formula; symmetry; theory; onset of direct absorption at 1 per μm [eV]; calculated onset above band gap [eV]; onset of direct absorption at 10 per μm [eV]; direct absorption at 589 nm [per μm]; efficiency of an ideal solar cell 0.5 μm thick by direct absorption [%]
YbOBr; P4/nmm; r2SCAN+rVV10 shifted to the HSE06 gap; 3.62; 0.00; 3.63; 0.00; 0.8
K2Co(HPO3)2·2H2O; C2/m; r2SCAN+U shifted to the HSE06 gap; 5.77; 0.75; 7.48; 0.00; 0.0
ZrRb2Te3O12; R-3m; r2SCAN shifted to the HSE06 gap; 4.32; 0.77; 4.71; 0.00; 0.0
C5H9BCl3CuNO3; Cc; r2SCAN+rVV10 shifted to the HSE06 gap; 3.47; 0.09; 4.54; 0.00; 0.9
MnBi2Cl8; C2/m; r2SCAN+U+rVV10 shifted to the HSE06 gap; 3.54; 0.07; 4.82; 0.00; 0.9
BaMg2Sn2O7; I4/mmm; r2SCAN shifted to the HSE06 gap; 3.97; 0.77; 4.72; 0.00; 0.0
CoAgF3; R-3c; r2SCAN+U shifted to the HSE06 gap; 4.07; 1.04; 5.49; 0.00; 0.2
SrGeO3 (strontium germanate); P21/c; r2SCAN shifted to the HSE06 gap; 5.37; 0.16; 6.38; 0.00; 0.0